Computed values

BaBiAlSe4 (P21/m) by r2SCAN+rVV10 => magnitude of e²qQ/h at the Bi site 252 MHz, frequency of the uppermost Bi NQR line 39.9 MHz, principal EFG component Vzz at the Al site -0.48 ×10²¹ V/m², EFG asymmetry parameter η at the Al site 0.07, magnitude of e²qQ/h at the Al site 1.72 MHz, frequency of the uppermost Al NQR line 0.514 MHz
Cs2RbTaTe4 (I-42m) by r2SCAN+rVV10 => magnitude of e²qQ/h at the Rb site 18.6 MHz, frequency of the uppermost Rb NQR line 9.31 MHz, principal EFG component Vzz at the Ta site 0.32 ×10²¹ V/m², EFG asymmetry parameter η at the Ta site 0.00, magnitude of e²qQ/h at the Ta site 24.8 MHz, frequency of the uppermost Ta NQR line 5.31 MHz
BrCl4NSc4 (C2/m, no. 12) by r2SCAN => magnitude of e²qQ/h at the Br site 147 MHz, frequency of the uppermost Br NQR line 84.2 MHz
Ba2Ca3SrTe6 (C2/m, no. 12) by r2SCAN+rVV10 => magnitude of e²qQ/h at the Sr site 5.28 MHz, frequency of the uppermost Sr NQR line 0.867 MHz
CCo2GaMn (P4/mmm, no. 123) by r2SCAN => magnitude of e²qQ/h at the Co site 30.8 MHz, frequency of the uppermost Co NQR line 6.49 MHz, principal EFG component Vzz at the Ga site 3.25 ×10²¹ V/m², EFG asymmetry parameter η at the Ga site 0.15, magnitude of e²qQ/h at the Ga site 13.4 MHz, frequency of the uppermost Ga NQR line 6.75 MHz
CaGa2Pd4Zn (R-3m, no. 166) by r2SCAN => magnitude of e²qQ/h at the Zn site 4.86 MHz, frequency of the uppermost Zn NQR line 1.46 MHz, principal EFG component Vzz at the Ga site 7.10 ×10²¹ V/m², EFG asymmetry parameter η at the Ga site 0.00, magnitude of e²qQ/h at the Ga site 29.3 MHz, frequency of the uppermost Ga NQR line 14.7 MHz
Co2Hf2Mg (P4/mbm, no. 127) by r2SCAN => magnitude of e²qQ/h at the Hf site 1246 MHz, frequency of the uppermost Hf NQR line 267 MHz, principal EFG component Vzz at the Co site 3.89 ×10²¹ V/m², EFG asymmetry parameter η at the Co site 0.10, magnitude of e²qQ/h at the Co site 39.5 MHz, frequency of the uppermost Co NQR line 8.46 MHz
Au2La6NNi (P21/c, no. 14) by r2SCAN => magnitude of e²qQ/h at the N site 0.220 MHz, frequency of the uppermost N NQR line 0.202 MHz
Cs2CdZnSb2 (Ibam) by r2SCAN+rVV10 => magnitude of e²qQ/h at the Sb site 87.5 MHz, frequency of the uppermost Sb NQR line 25.9 MHz
PdPt2Ru (P4/mmm, no. 123) by r2SCAN => magnitude of e²qQ/h at the Pd site 27.1 MHz, frequency of the uppermost Pd NQR line 8.12 MHz
Ca2MgO6Pu (P21/c, no. 14) by r2SCAN+U => magnitude of e²qQ/h at the Mg site 1.52 MHz, frequency of the uppermost Mg NQR line 0.446 MHz
Mo3Pt2N (P4132) by r2SCAN => magnitude of e²qQ/h at the N site 0.320 MHz, frequency of the uppermost N NQR line 0.240 MHz
Ir3Na3S8Ti (R-3m, no. 166) by r2SCAN => magnitude of e²qQ/h at the Ti site 3.23 MHz, frequency of the uppermost Ti NQR line 0.692 MHz
Hg2INaO2 (P6222, no. 180) by r2SCAN => magnitude of e²qQ/h at the O site 8.01 MHz, frequency of the uppermost O NQR line 2.25 MHz, principal EFG component Vzz at the I site 7.25 ×10²¹ V/m², EFG asymmetry parameter η at the I site 0.59, magnitude of e²qQ/h at the I site 121 MHz, frequency of the uppermost I NQR line 34.2 MHz
Ga2Sc2Zn15 (R-3m, no. 166) by r2SCAN => magnitude of e²qQ/h at the Ga site 29.3 MHz, frequency of the uppermost Ga NQR line 14.7 MHz
CsF6GeK (P312, no. 149) by r2SCAN => magnitude of e²qQ/h at the K site 4.58 MHz, frequency of the uppermost K NQR line 2.29 MHz, principal EFG component Vzz at the Ge site 0.36 ×10²¹ V/m², EFG asymmetry parameter η at the Ge site 0.00, magnitude of e²qQ/h at the Ge site 1.69 MHz, frequency of the uppermost Ge NQR line 0.282 MHz